First-principles data

Sr2In2Sn [C2/m] by r2SCAN meta-GGA → average volume per atom 33.6 Å³ per atom
Rb3CePr2Se6 [C2/m] by r2SCAN+rVV10 → average volume per atom 32.8 Å³ per atom
SrCu2SbAs [P4/nmm] by r2SCAN meta-GGA → average volume per atom 20.6 Å³ per atom
Rb2NaAlSb2 [Ibam] by r2SCAN+rVV10 → average volume per atom 34.0 Å³ per atom
Ca3Cd2O5 [C2/m] by r2SCAN meta-GGA → average volume per atom 13.4 Å³ per atom
K3Be2F8 [R-3m] by r2SCAN meta-GGA → average volume per atom 13.9 Å³ per atom
PdCuSb4 [P21/c] by r2SCAN meta-GGA → average volume per atom 22.8 Å³ per atom
Li3AgNp2S6 [C2/m] by r2SCAN meta-GGA → average volume per atom 20.1 Å³ per atom